beta-Ga2O3, defect pair of Al replacing Ga and the O self-interstitial, charge +1, spin 1/2, on the Ga site with 6 O at a mean 2.00 Å, about C1 symmetry, nucleus: O with 3 Ga at 1.84 to 1.94 Å, 2.61 Å from the atom with the most spin / DD-PBE0 on HSE06 geometries / ¹⁷O hyperfine coupling (A_xx + A_yy + A_zz)/3 -5.95 MHz / anisotropic ¹⁷O hyperfine coupling constant b (A∥ = a + 2b) -3.69 MHz / ¹⁷O NQCC 5.70 MHz / integrated spin magnetization in the atom's Voronoi volume 0.018 electrons
OsSi (space group Pm-3m), Os on Si's site / r²SCAN + dilute-defect thermodynamics with r²SCAN vibrations (remark: not checked against measurements; uses lower magnetic states in which it wasn't relaxed) / log10 c_eq (per lattice site) at 400 °C, stoichiometric composition -30.8 / log10 of the equilibrium defect concentration per lattice site at 400 °C with 0.2 at.% excess Os -22.6 / log10 of the equilibrium defect concentration per lattice site at 400 °C with 0.2 at.% excess Si -39.0
Al2O3 in the amorphous state, reaction Al-O + H2 → Al-H + H-O of one molecule with one Al-O bond, representative scissile bond of 1.79 Å, attacked Al center 5-fold coordinated by O, departing O 3-fold by Al, angled 121° and 129° from that bond / transition-state theory on r²SCAN+rVV10 (remark: not checked against measurements; a learned potential made the glass; may be several orders of magnitude too high; the search is unsure in glasses with a metal; includes the molecule's move from another atom, where it may react more easily; rough, as the saddle's unstable mode wasn't resolved; the attacked bond doesn't fully break; a higher saddle may lie on the way; no tunnelling or back reaction) / log10 of the rate constant in s⁻¹ from the pre-reaction complex at 25 °C -15.5
the reaction Ir(CH2CHCH2)(CO)2* → Ir(CH2CHCH2)(CO)* + CO* on Ir(111) / r²SCAN+rVV10//rev-vdW-DF2 (remark: this method puts whole depositions too far uphill) / reaction energy with each species adsorbed separately -0.33 eV
gas-phase dissociative electron attachment e⁻ + GeHMe2Cl → GeHMeCl + CH3⁻ / PBE0-D3(BJ)//ωB97X-D3(BJ) (remark: not checked against measurements) / 0 K thermochemical limit for the reaction 3.38 eV
aqueous conversion of [Ru(C2H6O2)(H2O)4]³⁺ (octahedral, doublet, ligand bound by 2 alcohol OH, protonated at coordinated alcohol O ×2) to [Ru(C2H6O2)(H2O)5]³⁺ (octahedral, doublet, ligand bound by 1 alcohol OH, protonated at alcohol O and coordinated alcohol O), balanced by liquid water; ligand, in any protonation state: ethylene glycol / r²SCAN-D4/SMD//B3LYP-D4 with no outer waters (remark: not checked against measurements) / ΔG° at 25 °C -4.4 kJ mol⁻¹
AlN(0001), with NH2 on three in four of the top Al atoms and NH3 on the rest, carrying the product of N-H* + Ru(EtCp)2 → N-Ru(EtCp)* + EtCpH, reaction Ru(EtCp)* + H2 → RuH* + EtCpH, supercell area of 1.00 nm² / optB88-vdW//r²SCAN+rVV10 (remark: not checked against measurements; a higher saddle may lie on the way; the polar slab has an unscreened field; the precursor's own reaction is doubtful; the reference surface relaxed to a lower form) / E_a from the adsorbed state 1.38 eV / transition-state energy relative to the separated reactants 1.27 eV
originally unterminated anatase TiO2(101) in which 7.8 oxygen atoms per nm² have each been exchanged for 2 chlorine, cell area 1.16 nm² / HSE06//r²SCAN+rVV10 (remark: a rebuilt layer, which a real surface needn't reach) / VBM position of the slab on the absolute vacuum scale -8.86 eV / conduction band edge position of the slab vs. vacuum -5.95 eV
Σ13 (510)[001] symmetric tilt grain boundary in diamond-cubic Ge / r2SCAN (remark: not checked against measurements; may depend on the cell's size) / grain boundary energy 0.614 J/m^2 / V_exc/A 0.18 Å
gas-phase formation of SiH2ClNHN(CH3)2 and HCl from SiH2Cl2 and (CH3)2NNH2 by protonolysis / transition-state theory with Eckart tunneling on ωB97M-V//ωB97X-D3(BJ) (remark: this method missed its lab check on rates) / log₁₀ of the rate coefficient in cm³ molecule⁻¹ s⁻¹ at 100 °C in the high-pressure limit -19.9 / log₁₀ of the rate coefficient in cm³ molecule⁻¹ s⁻¹ at 200 °C in the high-pressure limit -18.9 / log₁₀ of the rate coefficient in cm³ molecule⁻¹ s⁻¹ at 300 °C in the high-pressure limit -18.2 / log₁₀ of the rate coefficient in cm³ molecule⁻¹ s⁻¹ at 400 °C in the high-pressure limit -17.7
underdense amorphous InGaZnO4 of density 5.24 g/cm³, Ga atom (bonded to 4 O; 3.73 Å from the defect) at interstitial H (charge +1; as a hydroxyl; nearest metals Ga at 2.4 Å, Zn at 2.5 Å, Ga at 2.7 Å, Ga at 3.4 Å and Zn at 3.5 Å) / LAK on r²SCAN geometries (remark: such values missed their lab check; a learned potential made the glass) / C_Q(⁷¹Ga) 7.1 MHz
a-In-Zn-O (In:Zn = 1:5) containing an H_i defect, 150-atom supercell, sample 2, E_F at the CBM, referenced to ½H2 / HISS (remark: a learned potential made the glass; not checked against measurements) / E_f at the most stable site (q = +1) -1.06 eV / ΔE_f(q = -1) at the lowest-energy site, with q = -1 limited to the hydride 0.72 eV / defect formation energy at the lowest-energy site (q = -1, OH beside two trapped electrons) 0.84 eV
the aqueous reaction Cl2 + Si(OH)(SiH3)3 → SiCl(OH)(SiH3)2 + SiH3Cl, undissociated molecules at 1 mol/L in pure water, no explicit solvent / LC-ωPBE-D3(BJ)/SMD//B3LYP-D4 (remark: checked against only a few measurements) / free-energy change ΔG from reactants to products at 25 °C -372.2 kJ mol⁻¹
decomposition of surface-bound MoCl5 to surface-bound MoCl4 and Cl on Mo(110) with 10.7 coadsorbed H atoms per nm², A = 1.12 nm² / RPBE//rev-vdW-DF2 (remark: the saddle has no imaginary mode on a rigid slab; the layer rearranges into a higher form than its reference, and a lower one may exist) / E_TS relative to the gas-phase reactant -2.40 eV
O vacancy decorated with 2 F atoms near the amorphous HfO2/amorphous In3GaZn2O8 interface, d_int = 0.5 Å (in a-In3GaZn2O8, from interface #2) / r2SCAN (remark: one site in one model; not checked against measurements) / −ΔE for the capture of 2 free F atoms, with q = 0 before and after capture 10.64 eV
hydroxylated monoclinic HfO2(-111), with 2.3 terminal OH and 2.3 bridging OH per nm², O atom (bonded to H and C; donating an H bond to O) of intact adsorbed HCOOH, coverage 0.76 per nm² / r²SCAN on r²SCAN+rVV10 geometries (remark: at best metastable, as a reacted form is lower) / ground-state q_Bader(O) -1.25 e / Bader charge on core-ionised O, counting the hole's positive charge -0.73 e / screening electrons gained by the adsorbate with the core hole (Bader count, which overstates charge transfer) 0.21
gas-phase reaction SiHCl3 + NH3 → SiCl3(NH2) + H2 / transition-state theory on ωB97M(2)//PBE0-D3(BJ) (remark: not checked against measurements; the barrier from the reactants' complex may be much higher) / log10 of the effective first-order rate constant in s⁻¹ for 100 Pa of coreactant at 200 °C -15.3 / log10 of the effective first-order rate constant in s⁻¹ for 100 Pa of coreactant at 300 °C -12.2 / log10 of the effective first-order rate constant in s⁻¹ for 100 Pa of coreactant at 400 °C -9.9
Zr3Al (space group Pm-3m), Zr vacancy / r²SCAN + transition-state theory with r²SCAN vibrations (remark: this method missed its lab check on diffusion in compounds) / log10 D_d (D_d in cm²/s, diffusivity of the defect itself, T = 300 °C) -10.7
dissociation of SiH3OC(CH3)(CHC(CH3)(O))* into SiH2OC(CH3)(CHC(CH3)(O))* and H* on Ru/Si-terminated RuSi(110) (CsCl structure) / rev-vdW-DF2 (remark: not checked against measurements; a lower, chelated state may have been missed) / reaction energy with each species adsorbed separately -0.12 eV
an isolated pair of neutral C and Cl atoms, lowest electronic state found, relative to the separate atoms / scalar-relativistic Hartree-Fock (remark: not checked against measurements) / potential energy of interaction with the atoms 1.4 Å apart -0.922 eV
gaseous Hf(MeCp)2Me⁻, singlet, anion of: methylbis(methylcyclopentadienyl)hafnium / ωB97X-D3(BJ) / ZPVE 6.954 eV
neutral He atom interacting with a neutral Cr atom in vacuum, lowest-energy state found, ratio of the interatomic potential to the unscreened nuclear repulsion / scalar-relativistic r²SCAN (remark: not checked against measurements) / screening function at an interatomic distance of 2 Å 0.00109 / screening function at an interatomic distance of 2.2 Å 0.000774 / screening function at an interatomic distance of 2.4 Å 0.000553 / screening function at an interatomic distance of 2.6 Å 0.000389 / screening function at an interatomic distance of 2.8 Å 0.000267
amorphous In-Ga-Zn oxide (In:Ga:Zn = 3:1:1), O atom (neighbours In at 2.10 Å (which has 5 O), In at 2.16 Å (4 O), In at 2.26 Å (6 O), In at 2.45 Å (6 O); 2.27 Å from the defect) at an O vacancy (charge +2; the missing O was bonded to 3 In; nearest metals In at 2.1 Å, In at 2.2 Å, In at 2.3 Å, In at 3.2 Å and In at 3.3 Å) / r²SCAN ΔSCF (remark: not checked against measurements; a learned potential made the glass; without the cell's charged background, about 0.2 eV higher per unit of positive charge) / oxygen 1s core-level binding energy minus its mean value in the film without defects 0.22 eV
Ru(0001), with a quarter layer of O in hcp hollows (2×2), C atom (in C5H5; bonded to H and 2 C, and to Ru of the surface; C-C 1.43 to 1.47 Å, C-surface Ru 2.24 Å; one of 3 alike) of the adsorbed product of the step RuCp2 → Ru(C5H5)* + C5H5*, coverage 0.99 per nm² / r²SCAN ΔSCF on r²SCAN+rVV10 geometries (remark: not checked against measurements; the product may have lower forms) / E_B(C 1s) + Φ(adsorbate-free surface) − E_B(C 1s, C bonded to H, 2 C and Ru in RuCp2 gas) -0.89 eV / initial-state part of the C 1s shift (relative to C bonded to H, 2 C and Ru in gaseous RuCp2, after adding the adsorbate-free surface's work function) 1.59 eV / final-state (screening) part of the C 1s shift (relative to C bonded to H, 2 C and Ru in gaseous RuCp2, after adding the adsorbate-free surface's work function) -2.48 eV